Calculated properties

HSE06 run on Ga4GeSb2Te(110) slab (I-42m), outermost layer half a plane of Sb, subsurface Ga, from the bulk band edges finished: E_vac − E_CBM = 4.32 eV
HSE06 run on CaF4Pd(001) slab (I4/mcm), outermost layer half a plane of Pd, subsurface 2 F, from the bulk band edges finished: E_vac − E_CBM = 4.72 eV
HSE06 run on Al10B12Ba8O41(010) slab (P-1), outermost layer half a plane of Ba2O2, subsurface half a plane of Ba2O2 and B, from the bulk band edges finished: E_vac − E_CBM = -0.64 eV
r2SCAN run on Ca2MgSi2O7 (P-421m), (100) surface, ending in O over Ca, from the bulk band edges finished: E_vac − E_CBM = 2.45 eV
HSE06 run on Ca2FSb(001) slab (Cmce), outermost layer Sb, subsurface Ca, from the bulk band edges finished: E_vac − E_CBM = 2.59 eV
HSE06 run on As4SiSnZn2(001) slab (I-4), outermost layer half a plane of ZnSn, subsurface 2 As, from the bulk band edges finished: E_vac − E_CBM = 3.29 eV
HSE06 run on CuF4Ni(001) slab (P2_1/c), outermost layer F, subsurface F and CuNi, from the bulk band edges finished: E_vac − E_CBM = 4.42 eV
HSE06 run on Mg2N3V(20-1) slab (C2/c), outermost layer Mg2N3V, subsurface Mg2N3V, from the bulk band edges finished: E_vac − E_CBM = 3.43 eV
HSE06 run on cesium tetrachloroplatinate (Cs2PtCl4) (P4/mmm), (110) facet, outermost layer half a plane of Cs, subsurface Cl, from the bulk band edges finished: E_vac − E_CBM = 1.63 eV
r2SCAN run on 6-MnP4 (P-1), (010) surface, ending in MnP4 over MnP2, from the bulk band edges finished: E_vac − E_CBM = 4.30 eV
r2SCAN+U run on MnO4Sc2(111) slab (Fd-3m), outermost layer half a plane of Sc, subsurface Mn, from the bulk band edges finished: E_vac − E_CBM = 0.03 eV
HSE06 run on Sb2SeS2 (Pnma), (010) surface, ending in Sb2SeS2 over Sb2SeS2, from the bulk band edges finished: E_vac − E_CBM = 3.93 eV
r2SCAN run on magnesium tetraborate (MgB4O7) (Cmcm), (210) facet, outermost layer BO (out of B3O6), subsurface BO, B2O5 (out of B3O6) and Mg, from the bulk band edges finished: E_vac − E_CBM = -0.54 eV
r2SCAN+U run on CaMnSi2O6 (C2/c), (010) surface, ending in 2 O over Ca, from the bulk band edges finished: E_vac − E_CBM = 2.01 eV
r2SCAN run on GaNi2SbTi2(112) slab (I-42d), outermost layer Ti, subsurface Ti and 2 Ni, from the bulk band edges finished: E_vac − E_CBM = 3.17 eV
HSE06 run on O7Sc3W(001) slab (C222_1), outermost layer Sc2O3, subsurface 2 O, from the bulk band edges finished: E_vac − E_CBM = 2.10 eV